Computed values

We ran r2SCAN ΔSCF on Zr on Ga's site in CuAu-I ordered InGaAs2 (P-4m2) (In and Ga in alternate (001) planes (the real alloy is mostly random), charge +1, atom: As with 1 Ga at 2.49 Å, 1 Zr at 2.60 Å and 2 In at 2.66 Å, 2.6 Å from the defect) (remark: such values missed their lab check; one k-point can split like atoms by about 0.3 eV) and found that its As 3d BE shift vs. pristine crystal is 0.10 eV, its initial-state term of ΔE_B(As 3d) (defective minus perfect crystal) is 0.05 eV and its final-state relaxation contribution to the As 3d BE shift from the perfect-lattice value is 0.05 eV.